DFT results

Mo6NaBr13 [P-1] was studied in r²SCAN+U+rVV10, where its formation energy equals -0.62 eV per atom.
Within r²SCAN+rVV10, Ba3GdInS6 [R-3c] is found to have a formation energy of -2.13 eV per atom.
CaAgSb2 [P4/nmm] was studied in r²SCAN+rVV10, where its formation energy equals -0.53 eV per atom.
Within r²SCAN+U+rVV10, RbAgCo2Cl6 [C2/c] is found to have a formation energy of -1.18 eV per atom.
Within r2SCAN, InCe2Na3S6 [C2/m] is found to have a formation energy of -1.73 eV per atom.
FeMnCsCl6 [P312] was studied in r²SCAN+U+rVV10, where its formation energy equals -1.54 eV per atom.
Within r2SCAN, AcP2O6Cl [C2/c] is found to have a formation energy of -2.72 eV per atom.
Within r²SCAN+rVV10, MgTlNaBr6 [P-31c] is found to have a formation energy of -1.21 eV per atom.
Na3PbIn3O8 [R-3m] was studied in r2SCAN, where its formation energy equals -1.68 eV per atom.
Pd8YCaB2 [P6/mmm] was studied in r2SCAN, where its formation energy equals -0.61 eV per atom.
Within r2SCAN, Mo3B2 [Immm] is found to have a formation energy of -0.31 eV per atom.
Within r2SCAN, Li4CaB10O16(OH)4 [Pnc2] is found to have a formation energy of -2.42 eV per atom.
Within r2SCAN, Al4Ni2Sc5 [Pbam] is found to have a formation energy of -0.57 eV per atom.
Within r2SCAN, Zr2Sc7 [P-31m] is found to have a formation energy of 0.07 eV per atom.
C5H4ClIN4O [P21/c] was studied in r²SCAN+rVV10, where its formation energy equals -0.16 eV per atom.
Nd2ZnMnO6 [C2/m] was studied in r²SCAN+U, where its formation energy equals -2.85 eV per atom.
Within r2SCAN, MnTa2Ti [P4/mmm] is found to have a formation energy of 0.00 eV per atom.
KCaTmBr6 [P-31c] was studied in r²SCAN+rVV10, where its formation energy equals -2.16 eV per atom.
Within r²SCAN+rVV10, VSe2 [P63/mmc] is found to have a formation energy of -0.85 eV per atom.
GaSc6Sb2 [P-62m] was studied in r2SCAN, where its formation energy equals -0.78 eV per atom.
ordered Sr0.5Ca1.5Zn [P4mm] was studied in r2SCAN, where its formation energy equals -0.15 eV per atom.
Within r2SCAN, AlFeMnSi [I-4m2] is found to have a formation energy of -0.27 eV per atom.
Within r²SCAN+U, FeBaAtO6 [P312] is found to have a formation energy of -1.41 eV per atom.
IrCrSbO6 [P42nm] was studied in r²SCAN+U, where its formation energy equals -1.65 eV per atom.
Zn3Au2La2 [C2/m] was studied in r2SCAN, where its formation energy equals -0.60 eV per atom.
Within r2SCAN, Ca2SrGe [Cmcm] is found to have a formation energy of -0.46 eV per atom.
Within r²SCAN+U, Pu3U2O10 [C2/m] is found to have a formation energy of -3.69 eV per atom.
Within r2SCAN, PaCa5N5 [C2/m] is found to have a formation energy of -1.31 eV per atom.
PuCdRbBr6 [P-31c] was studied in r²SCAN+U, where its formation energy equals -1.69 eV per atom.
Within r2SCAN, Ru2Ga2Cu3CaO12 [Pn-3] is found to have a formation energy of -1.50 eV per atom.
Within r²SCAN+rVV10, TlRbGeSe2S [C2/m] is found to have a formation energy of -0.77 eV per atom.
C10H6Cl6N2Zn [P-4b2] was studied in r²SCAN+rVV10, where its formation energy equals -0.24 eV per atom.